Computed values

| compound | symmetry | case | method | result |
|---|---|---|---|---|
| GaFeRuCr | F$\bar{4}$3m, No. 216 | fixed CrRuFeAl cell | WC | near-Fermi-level density of states (DOS, window half-width ≈ 0.2 eV) 0.871 states/eV per atom; average electron speed at the Fermi level 1.533 10⁵ m/s; degree of spin polarisation around E$_F$ 91.15 %; largest atomic spin magnetic moment 1.264 Bohr magnetons |
| In$_3$HgIr$_4$ | P4/mmm, No. 123 | - | DFT (PBEsol) | near-Fermi-level density of states (DOS, window half-width ≈ 0.2 eV) 0.275 states/eV per atom |
| Nb$_5$Hf$_2$ | I4/mmm, No. 139 | - | DFT (r2SCAN) | near-Fermi-level density of states (DOS, window half-width ≈ 0.2 eV) 1.417 states/eV per atom |
| FeCo$_3$ | Pmmn, No. 59 | - | DFT (r2SCAN) | near-Fermi-level density of states (DOS, window half-width ≈ 0.2 eV) 1.023 states/eV per atom; degree of spin polarisation around E$_F$ -77.66 %; largest atomic spin magnetic moment 2.779 Bohr magnetons |